DFT results

Nb, (001) film, about 14 Å thick, with Ti for the outermost Nb by DFT-LDA -> density of states within about 0.2 eV of the Fermi energy 1.680 states/eV per atom, spin polarization ratio near the Fermi energy 0.31 %, maximum site-projected spin moment 0.334 Bohr magnetons
CoAl₅ [No. 164] by v2-sregTM -> density of states within about 0.2 eV of the Fermi energy 0.429 states/eV per atom, spin polarization ratio near the Fermi energy -22.16 %, maximum site-projected spin moment 0.726 Bohr magnetons
ScPtAg [No. 129] by r²SCAN+SOC -> density of states within about 0.2 eV of the Fermi energy 0.506 states/eV per atom
Ru₄CuAl₅, (110) film, parent-cubic {310} orientation, thickness of about 9 Å, with replacement of the outermost ruthenium by iridium by BEEF-vdW -> density of states within about 0.2 eV of the Fermi energy 0.552 states/eV per atom
MoRhPt (1 1 0) surface [No. 107], 7.7 Å thick layer by DFT (PBEsol) -> density of states within about 0.2 eV of the Fermi energy 1.126 states/eV per atom
SrPd₂Sb₂, (100) film, ~14 Å thick, outermost Pd replaced by Pt by HSE06 hybrid DFT -> density of states within about 0.2 eV of the Fermi energy 0.382 states/eV per atom
Fe₂ZrSi₂ (1 0 0) surface [No. 139], 3.8 Å thick layer by r2SCAN meta-GGA -> density of states within about 0.2 eV of the Fermi energy 0.576 states/eV per atom, spin polarization ratio near the Fermi energy -6.20 %, maximum site-projected spin moment 2.175 Bohr magnetons
Ca₂Cu₂Ga (1 0 0) surface [No. 71], 6.3 Å thick layer by DFT-LDA (remark: doubtful) -> density of states within about 0.2 eV of the Fermi energy 0.606 states/eV per atom
LuPtSn (101̄0) surface [No. 189], 19.1 Å thick layer by r2SCAN meta-GGA -> density of states within about 0.2 eV of the Fermi energy 0.424 states/eV per atom
La4AgAl [P4/mmm], (101) surface, 10.9 Å film by HSE06 hybrid DFT -> density of states within about 0.2 eV of the Fermi energy 0.874 states/eV per atom
BaY₂O₂ (1 0 1) surface [No. 139], 7.7 Å thick layer by DFT (PBEsol) -> density of states within about 0.2 eV of the Fermi energy 0.691 states/eV per atom
FePdSb4 [P21/c], (010) surface, 12.7 Å film by r2SCAN meta-GGA (remark: doubtful: the cells may differ in a second way, such as a distortion that only some of them made, so their differences needn't come from the stated change) -> density of states within about 0.2 eV of the Fermi energy 0.394 states/eV per atom
NbF₄ (niobium(IV) fluoride) [No. 139], sheet, 1 layer thick by optPBE-vdW (remark: doubtful: the average over energy may be far from the value at the Fermi level itself, and can even change the other way) -> density of states within about 0.2 eV of the Fermi energy 0.390 states/eV per atom
Co3PtPd2 [C2/m], (100) surface, 16.4 Å film by DFT (PBEsol) -> density of states within about 0.2 eV of the Fermi energy 1.120 states/eV per atom, spin polarization ratio near the Fermi energy -68.73 %, maximum site-projected spin moment 1.992 Bohr magnetons
Hf₂VS₃Se₃ [No. 8], sheet, thickness of 2 layers by r²SCAN+D3(BJ) -> density of states within about 0.2 eV of the Fermi energy 0.321 states/eV per atom, spin polarization ratio near the Fermi energy 82.92 %, maximum site-projected spin moment 1.273 Bohr magnetons
Mg₅ZnGa₆ (0 0 1) surface [No. 71], 6.3 Å thick layer by DFT (PBEsol) -> density of states within about 0.2 eV of the Fermi energy 0.504 states/eV per atom
RuNi [P3m1], (11-20) surface, 3.9 Å film by r2SCAN meta-GGA -> density of states within about 0.2 eV of the Fermi energy 1.014 states/eV per atom, spin polarization ratio near the Fermi energy -20.93 %, maximum site-projected spin moment 1.317 Bohr magnetons
La₂Cu₂O₅ (0 1 0) surface [No. 55], 10.4 Å thick layer by DFT (PBEsol) -> density of states within about 0.2 eV of the Fermi energy 0.328 states/eV per atom
LaCu₂GaGe (1 0 0) surface [No. 129], 8.4 Å thick layer by mBEEF -> density of states within about 0.2 eV of the Fermi energy 0.729 states/eV per atom
MoRuNi, (010) film, about 8 Å thick (on the ordered crystal's own axes), with Cu for the outermost Ni by r2SCAN meta-GGA -> density of states within about 0.2 eV of the Fermi energy 0.707 states/eV per atom
TaAlN₂ (112̄0) surface [No. 156], 7.8 Å thick layer by r2SCAN meta-GGA -> density of states within about 0.2 eV of the Fermi energy 0.319 states/eV per atom
Ir4Pt5 [I4/mmm], (110) surface, 11.7 Å film by DFT (PBEsol) -> density of states within about 0.2 eV of the Fermi energy 1.589 states/eV per atom
Rh2Co, (0001) film, about 13 Å thick ({111} on the underlying cubic axes), with Ru for the outermost Rh by r2SCAN meta-GGA -> density of states within about 0.2 eV of the Fermi energy 1.161 states/eV per atom, spin polarization ratio near the Fermi energy -16.82 %, maximum site-projected spin moment 2.035 Bohr magnetons
Rh2InSn [I4/mmm] by r2SCAN meta-GGA -> density of states within about 0.2 eV of the Fermi energy 0.478 states/eV per atom, ⟨vF⟩ 5.346 10⁵ m/s